formula & symmetry & theory & remark & result \\
\hline
ScAlAs$_2$ & No. 123 & SevenNet-l3i5 (machine-learned potential) & - & Voigt–Reuss–Hill shear modulus 29.53 GPa; polycrystalline Young's modulus (Hill) 79.12 GPa; second-order elastic constant C$_{11}$ 125.6 GPa; second-order elastic constant C$_{12}$ 60.72 GPa; second-order elastic constant C$_{13}$ 59.93 GPa; second-order elastic constant C$_{33}$ 127.0 GPa \\
BaCa2Ti3O9 & Cmmm & rigid-ion Morse (force field) & - & Voigt–Reuss–Hill shear modulus 94.24 GPa; polycrystalline Young's modulus (Hill) 239.0 GPa; isotropic Poisson ratio (VRH) 0.268; longitudinal wave speed c$_L$ in a polycrystal 7.943 km/s; transverse sound velocity v$_t$ of the polycrystalline aggregate 4.473 km/s; Debye temperature from elastic constants 649.5 K \\
P-AuBr & - & PET-MAD-S 1.6+D3(BJ) (machine-learned potential) & - & Voigt–Reuss–Hill shear modulus 7.95 GPa; polycrystalline Young's modulus (Hill) 21.19 GPa; second-order elastic constant C$_{11}$ 30.42 GPa; second-order elastic constant C$_{12}$ 20.90 GPa; second-order elastic constant C$_{13}$ 15.32 GPa; second-order elastic constant C$_{33}$ 28.39 GPa \\
Na$_3$Fe$_3$PdO$_8$ & No. 166 & PET-OMat-S (machine-learned potential) & not the ground state & Voigt–Reuss–Hill shear modulus 52.01 GPa; polycrystalline Young's modulus (Hill) 131.6 GPa; second-order elastic constant C$_{11}$ 217.3 GPa; second-order elastic constant C$_{12}$ 68.06 GPa; second-order elastic constant C$_{13}$ 40.60 GPa; second-order elastic constant C$_{33}$ 137.0 GPa \\